Computed values

When Mg$_{3}$Zn$_{2}$CdTe$_{6}$ (space group P31m, No. 157) is calculated with LDA (remark: doubtful: it includes the strain energy of another functional's geometry), the energy of mixing from MgZnTe2 and MgCdTe2 in the P3m1 structure is -3.691 meV/atom.